Compound  Symmetry  System  Method  Remark  Result
non-crystalline InGaZnO₄ formed by cooling at 270 kelvin per picosecond  -  O atom (bonded to 3 In and 1 Zn; 2.63 Å from the defect) at an O vacancy with one H 3.0 Å away (charge -1; as H on metal; the missing O was bonded to 1 In, 1 Ga and 1 Zn; the metals nearest to the vacant site are Zn at 1.6 Å, In at 2.0 Å, Ga at 2.5 Å, Zn at 3.1 Å and Zn at 3.5 Å)  LAK on r2SCAN geometries  such values missed their lab check; a learned potential made the glass; it may ionize in a larger cell; metals trap two of the electrons, and in HSE06 such forms are almost never as stable as charge +1; includes a lasting rearrangement of the glass  quadrupole coupling C_Q of ¹⁷O 2.15 MHz
α-cristobalite SiO₂(101) with 4.9 F atoms per nm²  -  etch step (*O)SiF3 + F(g) → *O• + SiF4(g) (F• breaking the last Si-O back bond, from the Si side; once the site has reacted with 2 HF), 1.63 nm² cell  rev-vdW-DF2//r2SCAN+rVV10  r2SCAN+rVV10 missed its lab check on barriers; a barrierless path may exist; semilocal DFT tends to lower or remove radicals' barriers  activation barrier (from the adsorbed state) 0.02 eV; transition-state energy (relative to the separated reactants) -0.23 eV; reverse barrier (from the adsorbed products) 1.12 eV; overall barrier (largest rise from any state to a later one, desorption included) 0.32 eV
a-Ga₂O₃  -  Ga atom (bonded to 4 O; 2.44 Å from the defect) at interstitial H (charge +1; as a hydroxyl; nearest metals Ga at 2.4 Å, Ga at 2.5 Å, Ga at 2.8 Å, Ga at 3.0 Å and Ga at 3.1 Å)  LAK on r2SCAN geometries  such values missed their lab check; a learned potential made the glass; includes a lasting rearrangement of the glass  quadrupole coupling C_Q of ⁷¹Ga -13.2 MHz
monoclinic HfO2  P21/c  In on Hf's site next to Lu on Hf's site, charge -1, spin 1/2, about C1 symmetry, nucleus: O with 2 Hf at 2.01 to 2.03 Å and 1 Lu at 2.25 Å, 2.79 Å from the atom with the most spin  HSE06  this charge is never the stable one  principal ¹⁷O hyperfine value (smallest in size) 1.17 MHz; principal ¹⁷O hyperfine value (middle in size) 1.38 MHz; principal ¹⁷O hyperfine value (largest in size) -11.2 MHz; core-polarization part of the isotropic ¹⁷O hyperfine coupling 3.33 MHz
dissociation SiH₂Cl₂* → SiHCl₂* + H* on the mixed Ru/Si-terminated RuSi(110) surface (CsCl structure) precovered with 16.5 Ru atoms per nm²  -  0.97 nm² cell  rev-vdW-DF2  this method missed its lab check on clean surfaces' barriers; the program warned about an electronic state; an adsorbed state may be short-lived; it may split as it lands; the surface itself rearranges; no saddle was found on the path; further bonds break past the saddle  energy of the proposed path's top above the adsorbed reactant 0.11 eV
beta-trisilicon tetranitride  -  hafnium–silicon defect pair (Hf_Si–Si_N), charge -2, spin 1/2, on the N site with 3 Si at a mean 1.74 Å, about C1 symmetry, nucleus: Si with 1 N at 2.21 Å and 2 Si at 2.39 to 2.46 Å, part of the defect and with the most spin  HSE06  -  net spin on the atom (in its Voronoi cell) 0.312 electrons; net s spin on the atom (in its PAW sphere) 0.003 electrons; net p spin on the atom (in its PAW sphere) 0.146 electrons; net d spin on the atom (in its PAW sphere) 0.001 electrons
titanium(III) nitride (TiN)  Fm3̄m  ordered substitutional alloy with Nb occupying 1/8 of the Ti sites, neutral Ti7NbN8 cell of symmetry Fm-3m  RPBE  -  mean lattice constant a (of the host's cell) 4.297 Å
Si (Fd-3m) substitutionally doped with 1.5×10²¹ cm⁻³ Mn (3.12 at.%)  -  periodic array of neutral dopants, at the undoped r2SCAN lattice, no spin-orbit coupling  LAK on r2SCAN geometries  not checked against measurements; its carriers are neither clearly free nor bound; the valence band edge is ill-defined  mean energy of the minority-spin Mn d level in the valence band (above the valence band edge) -0.72 eV; bottom of the minority-spin Mn d level in the valence band (above the valence band edge) -1.12 eV; top of the minority-spin Mn d level in the valence band (above the valence band edge) -0.310 eV; filling of the minority-spin Mn d level in the valence band 100 %; share on Mn of the minority-spin Mn d level in the valence band 29 %
In/Nb-substituted BaTiO₃ in the perovskite structure (1 Ti-site In and 1 Ti-site Nb per 8 f.u.)  -  lowest arrangement found, stress-free, space group Cm, pseudocubic axes a ≤ b ≤ c  PBEsol  not checked against measurements; the cell is polar, so this may be a frozen ferroelectric's response; includes local shifts around the defects  ionic polarization from formal charges 20.6 μC/cm²
RuTi  Pm3̄m  zinc diffusion by exchange with a vacancy, on Ti's site, paired with a vacancy of Ti  optB86b-vdW on r2SCAN geometries  the same calculation in r2SCAN missed its lab check; may not be converged with the cell's size; an upper bound  activation energy of diffusion at a fixed vacancy concentration 2.97 eV
dissociation of adsorbed NiHCl into NiCl* and H* on Al-terminated Ni₂Al₃(101̄1)  -  -  optB88-vdW//rev-vdW-DF2  the same calculation in rev-vdW-DF2 missed its lab check  activation barrier from the adsorbed reactant 0.38 eV
the reaction Mo((CH3)3CN)2(N(CH3)2)2(g) + 8 O3(g) → Mo(s) + 12 CO2(g) + 15 H2(g) + 2 N2(g)  -  -  optB88-vdW//rev-vdW-DF2  this method missed its lab check, putting depositions too far uphill  electronic reaction energy -52.72 eV; reaction free energy with each gas at 1 bar (200 °C) -67.35 eV; reaction free energy with each gas at 1 bar (300 °C) -69.84 eV; reaction free energy with each gas at 1 bar (400 °C) -72.36 eV